{"formula": "Ag(001)/Bi2O3(010) interface", "xc": "r2SCAN+rVV10", "spacing [Å]": 2.28}
{"formula": "Pd(111)/YPO4(100) interface", "xc": "r2SCAN+rVV10", "spacing [Å]": 2.11}
{"formula": "Cu(111)/CaSnO3(001) interface", "xc": "r2SCAN+rVV10", "spacing [Å]": 1.63}
{"formula": "Rh(111)/YAlO3(001) interface", "xc": "r2SCAN+rVV10", "spacing [Å]": 1.95}
{"formula": "RuAl(110) on TiB(210) (FeB structure)", "xc": "r2SCAN+rVV10", "spacing [Å]": 1.75}
{"formula": "Al(001) on PtSi(210) (MnP structure)", "xc": "r2SCAN+rVV10", "spacing [Å]": 1.18}
{"formula": "Nb(110)/OsO2(101) interface", "xc": "r2SCAN+rVV10", "spacing [Å]": 1.41}
{"formula": "Fe(110)/Hf-terminated SrHfO3(101) interface", "xc": "r2SCAN+rVV10", "spacing [Å]": 2.10}
{"formula": "Sn(100)/CaO(001) interface", "xc": "r2SCAN+rVV10", "spacing [Å]": 2.95}
{"formula": "Au(001)/PbF2(111) interface", "xc": "r2SCAN+rVV10", "spacing [Å]": 2.44}
{"formula": "Pt3Sn(111)/Li2O(111) interface", "xc": "r2SCAN+rVV10", "spacing [Å]": 2.37}
{"formula": "Al(001)/YF3(111) interface", "xc": "r2SCAN+rVV10", "spacing [Å]": 1.62}
{"formula": "In(101) on SiO2(110) (rutile structure)", "xc": "r2SCAN+rVV10", "spacing [Å]": 2.40}
{"formula": "Cu(001)/YF3(111) interface", "xc": "r2SCAN+rVV10", "spacing [Å]": 2.00}
{"formula": "Rh(001)/KTaO3(110) interface", "xc": "r2SCAN+rVV10", "spacing [Å]": 1.56}
{"formula": "Pd(111)/Ca-terminated CaZrO3(010) interface", "xc": "r2SCAN+rVV10", "spacing [Å]": 2.26}